Simulation summary

HfSSe [No. 156], point defect Br_{S}, 1-in-9 replacement by PBE+D3(BJ) (remark: doubtful) -> net spin moment of the cell 0.015 μB, largest spin moment on one atom 0.001 μB
Cu6Ag [No. 12], (001) surface plane, thickness t = 17.2 Å by r²SCAN -> mean distance to the nearest neighbour 2.513 Å, distance between the film's outermost nuclei 16.38 Å, shortest distance between two atoms 2.458 Å
Pt2Mo-type Ni2V [No. 71], (001) surface plane, thickness t = 14.8 Å by GGA-PBEsol (remark: doubtful: it includes the strain energy of another functional's geometry) -> surface energy 3.11 J/m2
TaNbCN [R3m], neutral N interstitial, 28-atom cell, from the pure elements by PET-OMat-S (machine-learned potential) -> formation energy 3.25 eV
Mo2WC3 [No. 8], (010) surface plane, thickness t = 7.2 Å by GGA-PBEsol -> density of states within about 0.2 eV of the Fermi level 0.447 states/eV per atom
cubic ZnS by PET-OMat-S+D3(BJ) (machine-learned potential) -> formation energy -0.88 eV/atom; vs experimental value: formation enthalpy -206 kJ/mol (sphalerite, 298 K)
AlIn2P2Sb [No. 44], (100) surface plane, thickness t = 10.5 Å by GGA-PBE -> ionization energy 4.89 eV
alpha-cristobalite SiO2 [No. 96], (001) surface plane, thickness t = 8.8 Å by GGA-PBE -> electron affinity 4.56 eV; vs experimental value: SiO2 (amorphous): electron affinity 0.9 eV (298 K)
Ta2O5 [Pmmn], (010) surface, 13.0 Å film by DFT-LDA (remark: doubtful: the cell's symmetry or starting geometry may have kept it from a lower structure) -> electron affinity 5.03 eV; vs experimental value: Ta2O5 (phase not stated): electron affinity 3.3 eV
CrTiSb2 [No. 164], (11-20) surface plane, thickness t = 4.0 Å by GGA-PBEsol -> mean distance to the nearest neighbour 2.665 Å, distance between the film's outermost nuclei 2.881 Å, shortest distance between two atoms 2.647 Å
B2 RbI, (110) surface plane, thickness t = 12.3 Å by HSE -> electron affinity 1.44 eV; vs experimental value: RbI (Fm-3m): electron affinity 1.1 eV
ordered Al0.75In0.25N [No. 221], point defect Pb_{In}, 1-in-4 replacement by LAK (remark: doubtful: it includes the strain energy of another functional's geometry) -> substitution energy 5.61 eV
NbTaHfC3 [No. 156] by MACE-MPA-0 (machine-learned potential) -> bulk modulus 331 GPa
GeSi3 [R3m], (11-20) surface, 11.6 Å film, hydrogen-capped by HSE06@PBE -> electron affinity 3.37 eV
SnSSe, 2D sheet by GGA-PBEsol (remark: doubtful) -> ionization energy 6.12 eV
MnP, (100) thin film, with a thickness of about 10 Å by r²SCAN (remark: doubtful) -> work function 4.97 eV
Ge2Sb2Te5 [No. 8], (010) surface plane, thickness t = 6.0 Å by GGA-PBEsol -> mean distance to the nearest neighbour 2.736 Å, distance between the film's outermost nuclei 3.604 Å, shortest distance between two atoms 2.681 Å
AlGaInP3 [No. 8] by GGA-PBEsol -> volume 21.8 Å³/atom
Ga3ScAl2N6 [P31m] by HSEsol -> calculated band gap 4.05 eV
ordered Ga0.5Al0.5P [No. 156], (11-20) surface plane, thickness t = 9.6 Å by HSE06@PBE -> electron affinity 3.70 eV
PbSnGe2 [No. 160] by PBE+D3(BJ) -> density of states within about 0.2 eV of the Fermi level 0.126 states/eV per atom
HgS [P63mc], (10-10) surface, 7.4 Å film by HSE -> calculated band gap 1.29 eV; vs experimental value: bulk HgS (P3121): band gap 2.0 eV (red form)
CuPt-type In0.5Al0.5P, (11-20) surface plane, thickness t = 6.0 Å by PBE+D3(BJ) (remark: doubtful: it includes the strain energy of another functional's geometry) -> surface energy 1.01 J/m2
YScN2 [P4/mmm], (110) surface, 4.7 Å film by PW91 (remark: doubtful: it includes the strain energy of another functional's geometry) -> surface energy 0.87 J/m2
ordered Sc0.25Al0.5In0.25N [No. 8] by GGA-PBE (remark: doubtful) -> bulk modulus 163 GPa
ordered Cd0.5Mg0.5S0.5Te0.5 [No. 156], (11-20) surface plane, thickness t = 8.6 Å by HSE06@PBE -> calculated band gap 2.69 eV
high-temperature tetragonal NbPO5 by GGA-PBE -> formation energy -2.51 eV/atom
Ga4NP3 [P-4m2], neutral P-on-N antisite, 32-atom cell, from the pure elements by GGA-PBEsol (remark: doubtful: it includes the strain energy of another functional's geometry) -> formation energy -0.13 eV
InScYN3 [No. 44] by SevenNet-l3i5 (machine-learned potential) -> lowest optical phonon at the zone centre (negative if imaginary) 123.0 cm⁻¹
shandite (Pb2Ni3S2), point defect V_{Pb} (q = 0) (6-fold site), 28-atom host supercell, chemical potentials taken from the elemental phases by PET-OMat-S (machine-learned potential) -> formation energy 1.22 eV
Ge3C [No. 156] by DFT-LDA -> formation energy 0.58 eV/atom
shandite-type Pb2Co3S2, point defect Al_{Pb} (8-fold site), 12.5% Al substitution by r²SCAN -> density of states within about 0.4 eV of the Fermi level 0.450 states/eV per atom, spin polarisation near the Fermi level -49.43 %, net spin moment of the cell 16 μB, largest spin moment on one atom 1.478 μB